According to transition-state theory on RPBE//r2SCAN+rVV10, the reaction (O)2SiHCl* + H2O → (O)2SiH(OH)* + HCl (co-reactant's ligand exchange; following O-H* + SiHCl3 → O-SiHCl2* + HCl and then O-H* + O-SiHCl2* → (O)2SiHCl* + HCl; the grafted Si is bonded to two O of the surface) on OH-covered a-SiO2 with 4.1 OH sites per nm² (1.45 nm² cell) (remark: r2SCAN+rVV10 missed its lab check on barriers; one patch of a glass that a learned potential made; the saddle may be that of another motion) has a log10 of the pseudo-first-order rate constant (s⁻¹) for reaction of a free site with the gas at 1 Torr and 100 °C of -10.4, a log10 of the pseudo-first-order rate constant (s⁻¹) for reaction of a free site with the gas at 1 Torr and 200 °C of -8.1, a log10 of the pseudo-first-order rate constant (s⁻¹) for reaction of a free site with the gas at 1 Torr and 300 °C of -6.5, a log10 of the pseudo-first-order rate constant (s⁻¹) for reaction of a free site with the gas at 1 Torr and 400 °C of -5.4, a log_10 k(100 °C) for barrier crossing by the adsorbed reactant (k in s⁻¹) of -3.6 and a log_10 k(200 °C) for barrier crossing by the adsorbed reactant (k in s⁻¹) of -0.7.

At the r2SCAN ΔSCF on r2SCAN+rVV10 geometries level, an F atom (in a molecule with no bond to the surface; bonded to Cl; accepting an H bond from O; one of 2 alike) of intact adsorbed ClF3 on a-InGaZnO4 functionalized with OH at 6.9 groups/nm² (coverage 0.86 per nm²) (remark: its lab check passed, but had no case like this; one small patch, and a learned potential made the glass; the surface is metastable, as it has a lower form; at best metastable, as a reacted form is lower; less sure, as electrons probably drifted into a level that the hole pulls down; a charge-transfer final state, so the main line may lie higher) shows a BE(F 1s) relative to E_vac of the surface prior to adsorption (single-line experimental calibration) of 690.51 eV.

At the HSE06 ΔSCF level, an In atom (bonded to 5 O at 2.03 to 2.20 Å; 4.3 Å from the defect's centre; 1.4 Å into the amorphous InGaZnO4 from the interface) at an O vacancy with added H (charge +3; 0.3 Å into the amorphous InGaZnO4 from the interface) in a stack of atomistic model 2 of the all-amorphous SiO2-on-InGaZnO4 stack (remark: atoms' shifts narrowly missed their lab check; one small model of the interface; includes a wider rearrangement of the stack; atoms move off their sites; the passivant doesn't stay bonded at the defect) shows an In 3d CLS vs. the same atom with the defect absent of 0.96 eV.

According to PBE0-D3(BJ)//ωB97X-D3(BJ), the gas-phase oxidative addition Ru(C2H5)Cp(CO) + HBr → RuH(C2H5)CpBr(CO) (remark: the same calculation in ωB97M-V missed its lab check on transition metals' reaction enthalpies; a species has a lower, rearranged form) has a H(products) − H(reactants) at 298 K of -64.5 kJ/mol.

At the RPBE//rev-vdW-DF2 level, SiH3Cl* dissociation to SiH2Cl* + H* on the Ru/Si termination of CsCl-type RuSi(110), O-precovered at 13.4 nm⁻² (0.97 nm² cell) (remark: the surface itself rearranges; the layer rearranges into a lower form than its reference; it may split as it lands; the layer has a lower arrangement that the search missed; counts from the reactant's rearranged layer; may include a further rebuilding of the surface; the reactant is unbound in this method, so this means little) shows a forward barrier E_a,fwd, referenced to the adsorbed reactant of 2.21 eV.

According to HSE06 on r2SCAN geometries, a Ga atom (bonded to 4 O; to 5 O without the defect; 2.44 Å from the defect) at an O vacancy holding two H (charge 0; as two H on metals; the missing O was bonded to 3 Ga; nearest metals Ga at 1.9 Å, Ga at 2.1 Å, Ga at 2.6 Å, Ga at 3.0 Å and Ga at 3.4 Å) in non-crystalline Ga-Zn oxide of metal composition Ga:Zn = 5:1 (remark: such values missed their lab check; a learned potential made the glass) has a ⁷¹Ga quadrupole coupling constant (C_Q) of -21.7 MHz.

According to LAK ΔSCF on r2SCAN geometries, a Zn atom (neighbours O at 1.92, 1.95 and 1.97 Å; H at 1.63 Å; nearest metal Ga at 3.09 Å; 1.63 Å from the defect) at an O vacancy holding one H (charge -1; as H on metal; the missing O was bonded to 1 Ga and 3 Zn; nearest metals Zn at 1.7 Å, Zn at 1.9 Å, Ga at 2.2 Å, Zn at 2.6 Å and Ga at 3.2 Å) in non-crystalline Ga-Zn oxide of metal composition Ga:Zn = 1:1 (remark: not checked against measurements; a learned potential made the glass; metals trap two of the electrons; without the cell's charged background, about 0.2 eV higher per unit of positive charge) has a Zn 2p chemical shift in binding energy, referenced to the average of all Zn sites in the defect-free film of -0.25 eV.

At the collision theory for hard spheres 5 Å across level, the protonolysis reaction CuCl(g) + HBr(g) → CuBr(g) + HCl(g) (remark: not checked against measurements; no saddle was found, and the real rate may be far lower) shows an upper limit to log₁₀ k at 100 °C (high-pressure limit, k in cm³ molecule⁻¹ s⁻¹) of -9.5, an upper limit to log₁₀ k at 200 °C (high-pressure limit, k in cm³ molecule⁻¹ s⁻¹) of -9.4, an upper limit to log₁₀ k at 300 °C (high-pressure limit, k in cm³ molecule⁻¹ s⁻¹) of -9.4 and an upper limit to log₁₀ k at 400 °C (high-pressure limit, k in cm³ molecule⁻¹ s⁻¹) of -9.4.

At the r²SCAN level, Rh [Fm-3m] (in compression along [110], other stresses relaxed) shows a min. phonon freq. (8% compressive strain, small-supercell q-points, excl. Γ acoustic modes, imaginary if < 0) of 2.71 THz and a min. phonon freq. (10% compressive strain, small-supercell q-points, excl. Γ acoustic modes, imaginary if < 0) of 1.60 THz.

According to r2SCAN+rVV10, the P21/c monoclinic phase of ZrO2 with Tb dopants at 18.8% of cation sites and charge-neutralizing O vacancies at 4.69% of sites (stress-free, one quasi-random Zr26Tb6O61 cell) has a monoclinic β angle of 98.3 ° and a volume per cation site of 36.14 Å^3.

At the r2SCAN+rVV10 level, a loss peak (mostly the scissor of CH2 bonded to C and three Mo) in the infrared difference spectrum (after less before, reacting groups only, field normal to the surface, 20 cm-1 line width) of the step Et* → CH2=CH2* + H* (earlier: Et is adsorbed alone) on clean Mo(110) (1.1 nm² cell) (remark: such values missed their lab check in r2SCAN+rVV10; the product may have lower forms) shows a harm. freq. of 1313 cm⁻¹.

At the r2SCAN+rVV10 level, the ligand transfer F* + ZrCl4 → Cl* + ZrFCl3, which hands Cl to a top Zn atom (originally bonded to 4 F and 1 O) on fluorinated (10-10)-oriented wurtzite ZnO, fluorine areal density 11.9×10¹⁴ cm⁻² (1.34 nm² cell) (remark: not checked against measurements; the surface is metastable, as it has a lower form) shows an overall reaction energy, separated reactants to separated products of -0.77 eV, a reaction energy to the adsorbed products, referenced to the separated reactants, excluding desorption of -2.49 eV and a reaction energy of the product desorption step of 1.71 eV.